{"formula": "α-cristobalite SiO2(101) with 4.9 NH2 per nm²", "case": "etch step (*O)3SiF + HF(g) → (*O)2SiF2 + *OH (HF breaking the Si-O back bond), 1.63 nm² cell", "xc": "r2SCAN+rVV10", "remark": "the surface is metastable, as it has a lower form; charges from the smooth valence density", "Bader charge of the reacting O atom at the transition state [e]": -1.57, "Bader charge of the reacting Si atom at the transition state [e]": 3.27, "Bader charge of the reacting F atom at the transition state [e]": -0.80, "Bader charge of the reacting H atom at the transition state [e]": 0.69}